HISS+SOC predicts that the (100) facet of BiIrS [Pca21] (film thickness 9.2 Å) has a calculated band gap of 0.60 eV.
DFT (PBEsol) predicts that the (100) facet of CuKFCl2 [I4/mcm] (film thickness 13.9 Å) has a surface energy of 0.23 J/m2.
r2SCAN meta-GGA gives a neutral Ga interstitial in InGa2As3 [P-4m2] (24-atom cell) (remark: doubtful: the result may have an error that comes from the set-up or the analysis) a largest shift of a host atom of 2.356 Å.
r2SCAN meta-GGA gives ordered BeZn0.25Cd0.75S0.5Te1.5 [Fmm2] a mean electron mass of 0.22 m_e.
r2SCAN meta-GGA predicts that an Au-on-Pd substitution (AuPd) (next to 10 Pd and 2 Sn) in SnPd5 [R32] (substitution level 1/20) has a density of states within about 0.4 eV of the Fermi level of 0.637 states/eV per atom.
MS1 gives the (010) facet of Sc2Te3 [P21/m] (film thickness 10.1 Å) an electron affinity of 4.32 eV.
HSE06 hybrid DFT gives the (11-20) surface of Ca2BiS [R-3m] (4.0 Å film) an ionization energy of 3.41 eV.
DFT (PBEsol) predicts that the (100) facet of MgSeO3 [Pnma] (film thickness 8.8 Å) has an electron affinity of 3.44 eV.
r2SCAN meta-GGA gives a neutral Pt vacancy in Y2PtSi3 [Fmmm] (24-atom cell) a mean outward shift of the defect site's first shell of neighbours of -0.118 Å and a largest shift of a host atom of 0.127 Å.
rVV10 gives PtNb2S4Se2 [C2/m] a density of states within about 0.2 eV of the Fermi level of 0.189 states/eV per atom.
HSE06 hybrid DFT gives neutral Pd on the Zr site (PdZr) in PdZrSc2 [P4/mmm] (32-atom supercell, referenced to the pure elements) (remark: doubtful: it includes the strain energy of another functional's geometry) a defect formation energy of -1.31 eV.
DFT (PBEsol) gives ScY2Te2 [P4/mbm] an elastic constant C33 of 120.3 GPa, an elastic constant C44 of 52.15 GPa, a Poisson's ratio (Hill average) of 0.294, a longitudinal speed of sound in a polycrystal of 4.385 km/s, a transverse speed of sound in a polycrystal of 2.369 km/s and an elastic Debye temperature of 267.5 K.
r2SCAN+D3(BJ) predicts that the (010) facet of RbCsO2Cl [Cm] (film thickness 4.9 Å) (remark: doubtful: the reference from which the result counts may be unsound) has a surface energy of 0.24 J/m2.
rev-vdW-DF2 gives the (11-20) surface of Pb4SnSSe4 [R3m] (8.5 Å film) an electron affinity of 3.70 eV.
r2SCAN-L predicts that Au2Ni10SrB6 [P1] (well-separated dopants) has a density of states within about 0.4 eV of the Fermi level of 0.458 states/eV per atom.
DFT (PBEsol) predicts that a neutral missing O atom (VO) (site 1 of 5) in W2AgErO8 [C2/m] (24-atom simulation cell) has a net spin moment of the cell of 6 μB and a largest spin moment on one atom of 2.792 μB.